DFT results

r2SCAN meta-GGA predicts that B replacing O (B_O) in ZnInGaO4 in R3m, #160 (site: O, ordered, coordinated by 3 Ga + 1 Zn, charge +3, B relaxed off the lattice site, akin to an interstitial adjacent to a vacancy) (remark: its structure depends on the supercell's size) has a distance from B to Ga (the nearest Ga among the neighbors of B and of its starting site) of 3.06 Å, a stretching force constant between B and Ga (the nearest Ga among the neighbors of B and of its starting site) of 0.7 eV/Å², a distance from B to Zn (the nearest Zn among the neighbors of B and of its starting site) of 3.17 Å, a stretching force constant between B and Zn (the nearest Zn among the neighbors of B and of its starting site) of 2.4 eV/Å², a distance from B to Ga (the 2nd nearest Ga among the neighbors of B and of its starting site) of 3.81 Å and a stretching force constant between B and Ga (the 2nd nearest Ga among the neighbors of B and of its starting site) of 0.5 eV/Å².